How well do first-principles methods describe LiI (P63/mmc)?

### Lattice constant a
| source | value | notes |
|---|---|---|
| measured | 4.48 Å | hexagonal |
| r2SCAN | 4.841 Å | calculated |
| PBEsol | 4.154 Å | calculated |
| rev-vdW-DF2 | 4.192 Å | calculated |
| PBE | 4.235 Å | calculated |